non-crystalline In–Ga–Zn oxide with [In]:[Ga]:[Zn] = 1:3:2, nearest metal to an H on metal at interstitial H (charge -1) / LAK on r²SCAN geometries (remark: such values missed their lab check; a learned potential made the glass; some sites include a lasting rearrangement of the glass; most sites probably have a lower form) / average magnitude of C_Q(⁷¹Ga) over 12 such Ga sites 20.1 MHz / smallest magnitude of the ⁷¹Ga quadrupole coupling constant C_Q over 12 sites where the metal is Ga 7.2 MHz / upper end of the range of unsigned ⁷¹Ga quadrupole couplings C_Q at 12 such gallium sites 40.1 MHz / 1σ spread in the absolute ⁷¹Ga quadrupole coupling constant C_Q across 12 sites where the atom is Ga 7.9 MHz / mean absolute quadrupolar coupling constant C_Q (e²qQ/h) of ⁷¹Ga over the 5 sites with 3 O and 1 H neighbours 20.5 MHz / mean absolute quadrupolar coupling constant C_Q (e²qQ/h) of ⁷¹Ga over the 6 sites with 4 O and 1 H neighbours 20.5 MHz